formula  symmetry  theory  energy of mixing from In4N2PAs and Al4N2PAs in the I-4 structure [meV/atom]
triclinic Al<sub>2</sub>In<sub>2</sub>N<sub>2</sub>PAs  P1, #1  r2SCANh  -14.87